| compound | case | functional | remark | monolayer thickness (from the uncoated surface's top atom to the molecules', not counting H) [Å] |
|---|---|---|---|---|
| (111) face of bare aluminum | ordered monolayer of the alkyne C12H5F17 (R-C≡CH → RCC* + ½ H2, R = 1H,1H,2H,2H-perfluorodecyl), Γ = 3.63 molecules nm⁻², 1/cell | rev-vdW-DF2 | this kind of calculation missed its lab check | 16.4 |